DFT results

Calculations on AlPt3 [No. 221] with vdW-DF-cx yield a calculated band gap of 0.00 eV.